Calculated properties

When monoclinic Zr5TeS3 (Cm) is calculated with PBEsol, the energy of formation is -1.28 eV/atom.
When Hf2CSb (R-3m) is calculated with r2SCAN, the energy of formation is -0.78 eV/atom.